{"formula": "bare W(110) slab", "case": "WCl5 adsorbed on a full inhibitor layer of aniline (bound by aniline → C6H6N* + ½ H2; 2.0 per nm²), less one molecule per cell,, 1.48 nm² supercell", "xc": "r²SCAN+rVV10", "nearest-neighbor distance from the molecule's Cl to surface W [Å]": 2.48, "shortest W_mol···W_surf contact [Å]": 2.63, "vertical position of the precursor's W atom relative to the topmost non-hydrogen atom of the unperturbed layer, positive above [Å]": -0.2, "sum of the Bader net atomic charges over the adsorbed molecule [e]": -1.84}